Calculated properties

When Si2Cl6 adsorbate on Mo5Si3(110), Si-terminated is calculated with rev-vdW-DF2, the Cl-Si bond length within the adsorbate is 2.05 Å and the Si-Si bond length within the adsorbate is 2.35 Å.
We ran rev-vdW-DF2 on SiBr2Cl2 adsorbate on the silicon-terminated (111) face of TiSi2 in the C54 structure and found that its Cl-Si bond length within the adsorbate is 2.04 Å and its Si-Br bond length within the adsorbate is 2.21 Å.
When SiHCl3 on the (111) surface of nickel is calculated with rev-vdW-DF2 (remark: some starts fell apart, so it may be short-lived), the Cl-Si bond length within the adsorbate is 2.05 Å and the Si-H bond length within the adsorbate is 1.48 Å.
We ran rev-vdW-DF2 on SiClI3 adsorbed on Si-terminated CoSi2(111) and found that its Cl-Si bond length within the adsorbate is 2.05 Å and its Si-I bond length within the adsorbate is 2.46 Å.